revTPSS gives K2NiF4-type Sr2ZrO4 (+2.4% biaxial strain parallel to (001), zero out-of-plane strain) a reciprocal of the direction-averaged inverse hole effective mass of 1.513 mₑ, a strain energy of 14.75 meV atom⁻¹ and an average of the two in-plane principal stresses (tension taken as positive) of 6.192 GPa.

GFN1-xTB (tight binding) predicts that tetragonal ordered Ge0.2Si0.8C [I-4m2] (uniaxial strain ∥ [110]: +2.4%) (remark: doubtful) has a reciprocal of the direction-averaged inverse hole effective mass of 0.693 mₑ.

WC predicts that tetragonal Sr3HfZrO7 [I4mm] has a reciprocal of the direction-averaged inverse hole effective mass of 1.354 mₑ.

GLLB-SC gives trigonal Sc2Ge2Te5 [P-3m1] a reciprocal of the direction-averaged inverse hole effective mass of 0.540 mₑ.

PBE gives tetragonal HfWO5 [I4mm] (at p = 6 GPa) (remark: doubtful) a reciprocal of the direction-averaged inverse hole effective mass of 1.635 mₑ.

GFN1-xTB (tight binding) gives PbSi2N4 [Cc] (remark: doubtful) a reciprocal of the direction-averaged inverse hole effective mass of 3.273 mₑ.

PBE predicts that monoclinic Mg2SnGeN4 [Pc] (+2% biaxial strain parallel to (001), zero out-of-plane strain) has a reciprocal of the direction-averaged inverse hole effective mass of 0.467 mₑ.

PBE predicts that tetragonal NaAgSe [I4/mmm] has a reciprocal of the direction-averaged inverse hole effective mass of 1.003 mₑ, an elastic constant C11 of 20.35 GPa, an elastic constant C12 of 22.19 GPa, an elastic constant C13 of 8.37 GPa and an elastic constant C33 of 41.39 GPa.

r2SCAN gives tetragonal Sr2CaHf2O7 [I4mm] (at p = 1.5 GPa) a reciprocal of the direction-averaged inverse hole effective mass of 1.389 mₑ.

When unstrained PbS (halite, Fm-3m) is measured, the hole mass is 0.1 m_e (density-of-states). GLLB-SC predicts that cubic lead sulfide [Fm-3m] (cell parameters taken from BaS) has a reciprocal of the direction-averaged inverse hole effective mass of 0.329 mₑ.

LDA predicts that orthorhombic Pb3ZrTi2O9 [Pmm2] (+2% (010) biaxial strain) has a reciprocal of the direction-averaged inverse hole effective mass of 0.482 mₑ, a strain energy of 5.668 meV atom⁻¹ and an average of the two in-plane principal stresses (tension taken as positive) of 3.662 GPa.

GLLB-SC gives a sheet of ZrMo2O8 (remark: doubtful) a reciprocal of the direction-averaged inverse hole effective mass of 7.978 mₑ.

PBE+D3(BJ) gives AuSbAsBr [R3m] a reciprocal of the direction-averaged inverse hole effective mass of 0.560 mₑ.

LDA predicts that orthorhombic ordered Sc0.5In0.5N [Pmn21] (uniaxial ε_[001] = +2.4%, ε_⊥ = 0) has a reciprocal of the direction-averaged inverse hole effective mass of 1.030 mₑ, a strain energy of 4.789 meV atom⁻¹ and an applied uniaxial stress (σ > 0 for tension) of 4.379 GPa.

LDA gives rhombohedral calcium chloride [R-3m] (cell parameters taken from CdCl2) a reciprocal of the direction-averaged inverse hole effective mass of 1.047 mₑ.

LDA predicts that monoclinic Li2SeO3 [Cc] (remark: doubtful) has a reciprocal of the direction-averaged inverse hole effective mass of 2.698 mₑ.

PBE gives Li2Cr3NbO8 [R-3m] (remark: not the ground state) a reciprocal of the direction-averaged inverse hole effective mass of 2.244 mₑ and a maximum local spin moment of 2.795 μB.

rSCAN predicts that a sheet of BiSbSeTe2 (+2% biaxial strain in its plane) has a reciprocal of the direction-averaged inverse hole effective mass of 0.595 mₑ.

PBEsol gives monoclinic zinc metasilicate [Cm] (uniaxial strain ∥ [001]: -1%) (remark: doubtful) a reciprocal of the direction-averaged inverse hole effective mass of 1.437 mₑ.

GLLB-SC gives orthorhombic SnPbHf2O6 [Amm2] (+1% (010) biaxial strain) (remark: doubtful) a reciprocal of the direction-averaged inverse hole effective mass of 0.748 mₑ.

PBE predicts that RbLiPb2Cl6 [P4/mmm] has a reciprocal of the direction-averaged inverse hole effective mass of 0.221 mₑ.

revPBE gives hexagonal YSeH [P-6m2] (+1.5% biaxial strain parallel to (0001), zero out-of-plane strain) a reciprocal of the direction-averaged inverse hole effective mass of 0.226 mₑ, a strain energy of 4.063 meV atom⁻¹ and an average of the two in-plane principal stresses (tension taken as positive) of 2.897 GPa.

PBEsol gives tetragonal Na4BaS2Br2 [P4/mmm] a reciprocal of the direction-averaged inverse hole effective mass of 1.387 mₑ.

r2SCAN gives tetragonal PbTiO3 [P4mm] (-0.8% uniaxial strain along [110]) a reciprocal of the direction-averaged inverse hole effective mass of 0.525 mₑ, a strain energy of 0.247 meV atom⁻¹ and an applied uniaxial stress (σ > 0 for tension) of -1.068 GPa.